Computed values

Compound & Space group & Functional & Remark & Electron effective mass [electron masses] \\
\hline
Li₃Lu₂ScS₆ & P3̄1m & DFT-PBEsol & - & 0.55 \\
KLi₂F₃ & I4/mmm & DFT (LDA) & - & 0.61 \\
Mg₃BN₃ & P4/mmm & WC & doubtful: the gap is so narrow that the bands may be inverted & 0.25 \\
KInSe2 & I-4m2 & AK13 & - & 0.39 \\
Li₄BaSb₂ & R3̄m & r2SCAN+rVV10 & - & 0.40 \\
Cd₂SnSiP₄ & I4̄ & PBEsol+D3 & - & 0.12 \\
MgHgS₂ & P4̄m2 & WC & - & 0.15 \\
InGaAl₂Sb₄ & P4̄m2 & r2SCAN+D4 & - & 0.13 \\